* Cd₄SnS₅ (space group I4/mmm, No. 139): PET-OMAD-S (machine-learned potential) (remark: without LO-TO splitting) highest Γ-point phonon frequency 262 1/cm
* TiVRu₂Si₄ (space group P4/mmm, No. 123), using the TiVNi₂Si₄ cell parameters: DFT-HSE06 (remark: doubtful; without LO-TO splitting) highest Γ-point phonon frequency 451 1/cm
* SrYB₂O₆ (space group R3̄, No. 148): DFT-r2SCAN (remark: without LO-TO splitting) highest Γ-point phonon frequency 1243 1/cm
* chalcopyrite MgGeSb₂: DFT-PBEsol (remark: without LO-TO splitting) highest Γ-point phonon frequency 254 1/cm